Simulation summary

With r2SCAN+rVV10, we obtain for non-crystalline germanium-arsenic-selenium-sulfur (19 at.% Ge, 17 at.% As, 31 at.% Se and 33 at.% S) (remark: a learned potential made the glass) a phonon heat capacity Cv(500 K) in the harmonic approximation of 0.392 J g⁻¹ K⁻¹ and a phonon heat capacity Cv(600 K) in the harmonic approximation of 0.396 J g⁻¹ K⁻¹. Calculations on non-crystalline silver-germanium-tellurium-sulfur (15 at.% Ag, 9 at.% Ge, 56 at.% Te and 20 at.% S) with r2SCAN+rVV10 (remark: a learned potential made the glass; this method failed its lab check; its conductivities tend to be low) yield a diffuson thermal conductivity (Allen-Feldman) at 300 K of 0.152 W/(m·K) and a thermal diffusivity at 300 K of 0.113 mm²/s. Calculations on amorphous iron-cobalt-boron (48 at.% Fe, 22 at.% Co and 30 at.% B) with DFT (r2SCAN) (remark: a learned potential made the glass) yield a mass per unit volume of 7.403 g/cm³, an average coordination number of 11.93, a bond length averaged over all bonds of 2.401 angstrom and an E_form of -0.027 eV per atom. With r2SCAN+rVV10, we obtain for non-crystalline In-Hf-Zn-Sn-O (cation ratio In:Hf:Zn:Sn = 50:24:14:12) (remark: a learned potential made the glass) a volumetric mass density of 7.35 g/cm³. With r2SCAN+rVV10, we obtain for non-crystalline gallium-arsenic-antimony-selenium (5 at.% Ga, 30 at.% As, 15 at.% Sb and 50 at.% Se) (remark: a learned potential made the glass) a high-frequency relative permittivity (ε∞) of 9.91 and a static dielectric constant (electronic + ionic) of 19.9. Calculations on amorphous Al57Si34Sc9 oxide with hybrid DFT (HSE06) (remark: a learned potential made the glass) yield a calculated Eg including tail states of 5.696 eV. Calculations on amorphous Y39Si33Al28 oxide with r2SCAN+rVV10 (remark: a learned potential made the glass) yield a mass per unit volume of 3.801 g/cm³, a Young's modulus of elasticity of 104.983 GPa, a mean cationic coordination number ⟨CN⟩ of 5.086, a bond length averaged over all bonds of 2.011 angstrom and an E_form of -3.396 eV per atom. With r2SCAN+rVV10, we obtain for non-crystalline La-Al-Zr-Hf-O (cation ratio La:Al:Zr:Hf = 70:15:10:5) (remark: a learned potential made the glass; this method failed its lab check; its conductivities tend to be low) a diffuson thermal conductivity (Allen-Feldman) at 300 K of 0.750 W/(m·K) and a thermal diffusivity at 300 K of 0.345 mm²/s. With hybrid DFT (HSE06), we obtain for Ti incorporated on the Al site (Ti_Al) in non-crystalline Al₃NO₃ (site-averaged) (remark: this method failed its lab check in oxides; a learned potential made the glass) an effective correlation energy U_eff at q = 0 of 1.76 eV. With DFT (r2SCAN), we obtain for non-crystalline Si-Ti-P-Zr-O (cation ratio Si:Ti:P:Zr = 61:18:14:7) (remark: a learned potential made the glass) a total dielectric constant (electronic + ionic) of 5.778. Calculations on non-crystalline Mg-doped In₂O₃ (10 cation % Mg) with r2SCAN+rVV10 (remark: a learned potential made the glass; this method failed its lab check; its conductivities tend to be low) yield a κAF at 100 K of 0.438 W/(m·K), a κAF at 150 K of 0.574 W/(m·K), a κAF at 200 K of 0.668 W/(m·K), a κAF at 250 K of 0.733 W/(m·K), a κAF at 400 K of 0.830 W/(m·K) and a κAF at 500 K of 0.859 W/(m·K). With r2SCAN+rVV10, we obtain for amorphous Ta61Mg39 oxide (remark: a learned potential made the glass) a mass per unit volume of 6.868 g/cm³, a Young's modulus of elasticity of 106.638 GPa, a mean cationic coordination number ⟨CN⟩ of 5.585, a bond length averaged over all bonds of 2.007 angstrom and an E_form of -3.040 eV per atom.